DFT results

Crystal	System	Method	Remark	Modal KE fraction (N neighbour, 1.71 Å from defect P)	Proportion of the vibrational mode's kinetic energy localised on the phosphorus of the defect	Tilt of the defect P atom's oscillation direction away from the c-axis [deg]
GaN (gallium nitride)	P atom occupying a N lattice site paired with the F interstitial (P_N–F_i), charge +3, C1 symmetry, local vibrational mode: the highest of 5, mainly a stretch of N-P	r2SCAN meta-GGA	the structure may be metastable in r2SCAN	0.71	0.21	85